Calculated properties

formula & space group & functional & mean atomic volume [Å³ per atom] \\
\hline
InGa3Te2Se2 & R3m & r²SCAN+D3(BJ) & 28.5 \\